Calculated properties

Crystal & Symmetry & Theory & Remark & Energy of mixing from BaSrAg2Sb2 and BaSrAg2As2 in the P-3m1 structure [meV/atom] \\
\hline
BaSrAg2SbAs & C2/m & AM05 & doubtful: it includes the strain energy of another functional's geometry & 9.311 \\
ordered Ba0.5Sr0.5AgSb0.25As0.75 & No. 8 & HSE06 hybrid DFT & - & 8.775 \\